Computed values

crystal	system	method	remark	result
clean Pt(111) surface	reaction AcOH → C2H3O2* + H* (by C-H scission; AcOH = acetic acid), 1.07 nm² cell	r²SCAN+rVV10	its electronic state is in doubt	Bader charge of the reacting C atom at the transition state -0.12 e; Bader charge of the reacting H atom at the transition state 0.11 e
clean Cu(111) surface	reaction SiMe2(tBu)(NMe2) → C8H20NSi* + H* (by C-H scission; SiMe2(tBu)(NMe2) = (tert-butyl)(dimethylamino)dimethylsilane), 0.88 nm² cell	r²SCAN+rVV10	-	Bader charge of the reacting C atom at the transition state 0.55 e; Bader charge of the reacting H atom at the transition state -0.28 e
clean W(110) surface	reaction Mo(PhEt)2 → C16H19Mo* + H* (by C-H scission; Mo(PhEt)2 = bis(ethylbenzene)molybdenum) at a full inhibitor layer of butanal (bound by butanal → C4H7O* + ½ H2; 4.0 per nm²), less one molecule per cell,, 1.48 nm² cell	r²SCAN+rVV10	-	Bader charge of the reacting C atom at the transition state -0.23 e; Bader charge of the reacting H atom at the transition state -0.18 e
methylated a-SiO2 representing SiOCH, with surface densities of 2.8 nm⁻² for Si-CH3 and 1.4 nm⁻² for OH	reaction C-H* + RuO4 → C-(RuO4·H)* at a full inhibitor layer of 1,3-dimethylimidazol-2-ylidene (bound by IMe + H* → C5H9N2*; 0.7 per nm²), 1.45 nm² cell	r²SCAN+rVV10	an unconfirmed saddle; one patch of a glass that a learned potential made; the slab may have a lower form	Bader charge of the reacting C atom at the transition state -0.79 e; Bader charge of the reacting H atom at the transition state 0.42 e
clean Mo(110) surface	reaction Mo(CO)6 → Mo(CO)5* + CO* at a full inhibitor layer of hexafluoroacetylacetone (enol) (bound by Hhfac → C5HO2F6* + ½ H2; 2.6 per nm²), less one molecule per cell,, 1.54 nm² cell	r²SCAN+rVV10	-	Bader charge of the reacting C atom at the transition state 0.21 e
amorphous Si3N4 with surface densities of 4.3 NH2 and 4.3 NH per nm²	reaction [C2H2O2]H* + RuO4 → [C2H2O2]ORuO2(OH)* at a full inhibitor layer of acetic acid (bound by AcOH + NH2* → C2H3O2* + NH3; 4.3 per nm²), less one molecule per cell,, 1.16 nm² cell	r²SCAN+rVV10	one patch of a glass that a learned potential made; the slab has a lower form	Bader charge of the reacting C atom at the transition state -0.10 e; Bader charge of the reacting H atom at the transition state 0.47 e
clean Ru(0001) surface	reaction HfCp(NMe2)3 → C11H22HfN3* + H* (by C-H scission; HfCp(NMe2)3 = (cyclopentadienyl)tris(dimethylamido)hafnium) at a full inhibitor layer of bis(dimethylamino)dimethylsilane (bound by SiMe2(NMe2)2 → SiC6H17N2* + ½ H2; 1.9 per nm²), less one molecule per cell,, 1.57 nm² cell	r²SCAN+rVV10	-	Bader charge of the reacting C atom at the transition state -0.29 e; Bader charge of the reacting H atom at the transition state -0.01 e
clean Re(0001) surface	etch step CH3Cl(g) → CH3 (on 3 Re) + Cl (on 3 Re) (CH3Cl breaking its C-Cl bond), 1.05 nm² cell	r²SCAN+rVV10	-	Bader charge of the reacting C atom at the transition state -0.03 e; Bader charge of the reacting Cl atom at the transition state -0.47 e
pristine (100) surface of TiN	reaction RuCp2 → C10H9Ru* + H* (by C-H scission, on the surface's metal atoms; RuCp2 = bis(cyclopentadienyl)ruthenium) at a full inhibitor layer of aniline (bound by aniline → C6H6N* + ½ H2; 4.5 per nm²), less one molecule per cell,, 1.78 nm² cell	r²SCAN+rVV10	an unconfirmed saddle	Bader charge of the reacting C atom at the transition state -0.45 e; Bader charge of the reacting H atom at the transition state 0.41 e
bare Co(0001)	reaction Ru(EtCp)2 → C14H17Ru* + H* (by C-H scission; Ru(EtCp)2 = bis(ethylcyclopentadienyl)ruthenium) at a full inhibitor layer of ethanol (bound by EtOH → C2H5O* + ½ H2; 5.4 per nm²), 1.47 nm² cell	r²SCAN+rVV10	an unconfirmed saddle; the inhibitors move aside, over an unknown barrier	Bader charge of the reacting C atom at the transition state -0.23 e; Bader charge of the reacting H atom at the transition state -0.24 e
H-covered 4H-SiC(000-1) with one adatom bound to each topmost C	etch step (*Si)3CH + H2O(g) → (*Si)3C(OH) + H2(g) (H2O replacing H), 0.98 nm² cell	r²SCAN+rVV10	on the hexagonally stacked one of this polytype's two terraces; charges from the smooth valence density	Bader charge of the reacting C atom at the transition state -1.85 e; Bader charge of the reacting O atom at the transition state -1.17 e